Simulation summary

1. SrLaRhTiO6 [P21], gap: HSE06, wavelength: 193, period: 100, width: 30, height: 150: r²SCAN with the gap of HSE06, with independent particles 193 nm refractive index (RI) of the film 2.57, film k at 193 nm 1.35
2. dibasic lead sulfate [P21/m], gap: HSE06, wavelength: 193, period: 100, width: 30, height: 150: r²SCAN with the gap of HSE06, with independent particles 193 nm refractive index (RI) of the film 2.30, film k at 193 nm 0.96
3. CaSb2O4 [C2/m], gap: HSE06, wavelength: 193, period: 100, width: 30, height: 150: r²SCAN with the gap of HSE06, with independent particles 193 nm refractive index (RI) of the film 2.20, film k at 193 nm 0.99
4. Ni6Fe3S8 [R-3m], gap: HSE06, wavelength: 193, period: 100, width: 30, height: 150: r²SCAN, with independent particles 193 nm refractive index (RI) of the film 1.94, film k at 193 nm 1.37
5. ordered K2BaYSe3I0.5Br0.5 [Pm], gap: G0W0, wavelength: 193, period: 100, width: 30, height: 150: r²SCAN with the gap of G0W0@r²SCAN, with independent particles 193 nm refractive index (RI) of the film 2.33, film k at 193 nm 0.96
6. Ni4TaNb3Sb4O24 [P2], gap: HSE06, wavelength: 193, period: 100, width: 30, height: 150: r²SCAN+U with the gap of HSE06, with independent particles 193 nm refractive index (RI) of the film 2.12, film k at 193 nm 1.07
7. Ga2Ge2S7 [Cmc21], gap: G0W0, wavelength: 193, period: 100, width: 30, height: 150: r²SCAN with the gap of G0W0@r²SCAN, with independent particles 193 nm refractive index (RI) of the film 3.04, film k at 193 nm 1.36
8. brannerite-type cadmium metavanadate, gap: HSE06, wavelength: 193, period: 100, width: 30, height: 200: r²SCAN+U with the gap of HSE06, with independent particles 193 nm refractive index (RI) of the film 2.16, film k at 193 nm 1.12
9. Gd2Y2O4TeF2 [I4/mmm], gap: HSE06, wavelength: 193, period: 100, width: 30, height: 150: r²SCAN with the gap of HSE06, with independent particles 193 nm refractive index (RI) of the film 2.29, film k at 193 nm 1.27
10. Ba16Ga8TaNb7O48 [Fm-3m], gap: HSE06, wavelength: 193, period: 100, width: 28, height: 150: r²SCAN with the gap of HSE06, with independent particles 193 nm refractive index (RI) of the film 2.22, film k at 193 nm 1.15
11. Y2AsBr2 [R-3m], gap: HSE06, wavelength: 193, period: 100, width: 27, height: 150: r²SCAN, with independent particles 193 nm refractive index (RI) of the film 2.33, film k at 193 nm 1.27
12. SrMg2Ga2N4 [P4/m], gap: HSE06, wavelength: 193, period: 100, width: 30, height: 150: r²SCAN with the gap of HSE06, with independent particles 193 nm refractive index (RI) of the film 2.33, film k at 193 nm 1.13
13. Mg19Zn8N18 [I4/mmm], gap: HSE06, wavelength: 193, period: 100, width: 30, height: 180: r²SCAN with the gap of HSE06, with independent particles 193 nm refractive index (RI) of the film 2.20, film k at 193 nm 1.16